According to PBE+D3(BJ), ordered In$_{0.25}$Ga$_{0.25}$Al$_{0.5}$P in R3m, rhombohedral (remark: doubtful: the cell and its end members may not have kept one structure) has a ΔH$_{mix}$ relative to InAlP$_2$ (R3m) and GaAlP$_2$ (R3m) of 8.811 meV atom⁻¹.